monoclinic ZrO2, Sr_Zr, charge -1, spin 1/2, about C1 symmetry, nucleus: Zr with 7 O at 2.05 to 2.26 Å, 6.83 Å from the atom with the most spin; PBEsol on HSE06 geometries (remark: this charge is never the stable one; the isotropic part is numerically unsure by about 3 MHz; the isotropic part lacks core polarization); isotropic ⁹¹Zr HFCC: -2.40 MHz